Computed values

AgGa7 (Fm-3m) by r²SCAN => lowest zone-center optical phonon frequency (negative if imaginary) 17.81 1/cm
In2SeI4 (I4/mmm) by GGA-PBEsol => lowest zone-center optical phonon frequency (negative if imaginary) 26.13 1/cm
Mo3S4Se2 (P3m1), on the lattice of Zr3S4Se2 by r²SCAN+rVV10 => lowest zone-center optical phonon frequency (negative if imaginary) 13.31 1/cm
Sc2RuPt (P4/mmm), +3% biaxial strain in the (100) plane by HSE => lowest zone-center optical phonon frequency (negative if imaginary) 118.5 1/cm
CdSn4Se4Te (Imm2), on the lattice of CdZn4Se4Te by PET-OMat-S (machine-learned potential) => lowest zone-center optical phonon frequency (negative if imaginary) -102.7 1/cm
TiRhPtAl (I-4m2), on the lattice of TiCoPtAl by HSE => lowest zone-center optical phonon frequency (negative if imaginary) 114.1 1/cm
hexagonal lanthanum sesquioxide, -3% uniaxial strain along [11-20] by r²SCAN => lowest zone-center optical phonon frequency (negative if imaginary) 100.6 1/cm, average high-frequency dielectric constant 4.439, mean long-wavelength refractive index 2.107 [experiment: unstrained La2O3 (P-3m1): electronic permittivity 4 (refractive index squared), refractive index 2.03 (at 589 nm, only one index listed)]
Ta3Cr (Immm), on the lattice of V3Cr by GGA-PBEsol => lowest zone-center optical phonon frequency (negative if imaginary) 169.1 1/cm
CdScAu2Si2 (P-6m2) by GGA-PBEsol => lowest zone-center optical phonon frequency (negative if imaginary) 80.34 1/cm
TiAlSi (Cmcm) by GGA-PBEsol => lowest zone-center optical phonon frequency (negative if imaginary) 172.4 1/cm, electron-phonon mass enhancement parameter λ 0.262, electronic mean free path ℓ at 300 K 10.81 nm
Hf6NiGe2 (P-62m), +1% uniaxial strain along [0001], other dimensions held by PET-OMAD-S (machine-learned potential) => lowest zone-center optical phonon frequency (negative if imaginary) 90.61 1/cm
WPd2 (Immm), +2% biaxial strain in the (001) plane by HSE => lowest zone-center optical phonon frequency (negative if imaginary) 106.2 1/cm